Computed values

gaseous BH2(NH3), name: amminedihydridoboron by ωB97M-V//ωB97X-D3(BJ) (remark: not checked against measurements) => vertical IE 6.03 eV, IE_ad 5.54 eV, adiabatic electron affinity (optimised anion fragmented but still loosely held together) 1.67 eV, vertical electron detachment energy of the weakly bound anionic fragment complex 1.59 eV